r2SCAN molecular dynamics predicts that one impact of a neutral 50 eV Ar atom on p(2×2)-reconstructed Si(100) (initially bare, buckled dimers) after an uptake of 13.5 F atoms nm⁻² (polar angle 55° from the surface normal, flight line 1.98 Å from F 1.0 Å over the top and 0.81 Å from F 0.9 Å over the top, slab temperature 0 K, depth = distance below the highest host atom, negative if above) (remark: the slab is thin for this impact; one trajectory, not a mean) has a projectile depth d(t = 0.8 fs) of -4.03 Å, a projectile depth d(t = 5 fs) of -3.66 Å, a projectile depth d(t = 9.2 fs) of -3.29 Å, a projectile depth d(t = 13.4 fs) of -2.92 Å, a projectile depth d(t = 17.7 fs) of -2.57 Å and a projectile depth d(t = 21.9 fs) of -2.23 Å. r2SCAN molecular dynamics gives one impact of a neutral 50 eV Ar atom on SiO₂ (amorphous, 1.4 free OH/nm²) (incident along the normal, aimed at a point 0.1 Å from the highest Si atom, on a line that passes 1.28 Å from O at the top and 1.96 Å from H 0.1 Å above the top, slab at 0 K, depths below the host's highest atom, negative above it) (remark: the slab is thin for this impact; one trajectory, not a mean; a learned potential made the glass) a projectile depth d(t = 32.6 fs) of -0.12 Å, a projectile depth d(t = 49.2 fs) of -0.52 Å, a projectile depth d(t = 64.8 fs) of -1.00 Å and a projectile depth d(t = 79.8 fs) of -1.46 Å. r2SCAN molecular dynamics predicts that one impact of a neutral 15 eV Ar atom on GaN (0001) bearing three Cl atoms for each four Ga atoms of the top layer (incidence ⊥ surface, Cl 1.42 Å off the incident axis at height 1.8 Å, Ga 0.16 Å off it at depth 0.1 Å, slab T = 0 K, depth from the top host atom (+ below, − above)) (remark: one trajectory, not a mean) has a projectile depth d(t = 1.3 fs) of -5.24 Å, a projectile depth d(t = 8.9 fs) of -4.59 Å, a projectile depth d(t = 16.6 fs) of -3.94 Å, a projectile depth d(t = 24.7 fs) of -3.30 Å, a projectile depth d(t = 30.3 fs) of -2.93 Å and a projectile depth d(t = 34.4 fs) of -2.68 Å. r2SCAN molecular dynamics predicts that one impact of a neutral 35 eV Ar atom on ML WSe₂ (launched straight down at a 0 K slab, toward a spot 0.1 Å from the middle of the widest space between top atoms, on a line 1.81 Å from one top Se and 1.94 Å from a second, depths counted down from the highest host atom, negative values lying above it) (remark: one trajectory, not a mean) has a projectile depth d(t = 1 fs) of -3.42 Å, a projectile depth d(t = 6 fs) of -2.77 Å, a projectile depth d(t = 11 fs) of -2.12 Å, a projectile depth d(t = 16.2 fs) of -1.47 Å, a projectile depth d(t = 21.7 fs) of -0.83 Å and a projectile depth d(t = 22.9 fs) of -0.70 Å. r2SCAN molecular dynamics predicts that one impact of a neutral 25 eV He atom on bare (100) face of W (incidence along the surface normal, impact parameters of 1.18 Å and 1.79 Å with respect to two first-layer W atoms, surface temperature 0 K, depth counted downward from the top host atom) (remark: one trajectory, not a mean) has a projectile depth d(t = 0.4 fs) of -3.27 Å, a projectile depth d(t = 2.3 fs) of -2.62 Å, a projectile depth d(t = 4.1 fs) of -1.97 Å, a projectile depth d(t = 6 fs) of -1.32 Å, a projectile depth d(t = 8 fs) of -0.68 Å and a projectile depth d(t = 10.3 fs) of -0.06 Å.